Sr2Ag2TeSBr2 (space group Imma) | BEEF-vdW (remark: doubtful: it includes the strain energy of another functional's geometry) | mixing energy relative to SrAgTeBr and SrAgSBr in the P4/nmm structure 14.48 meV/atom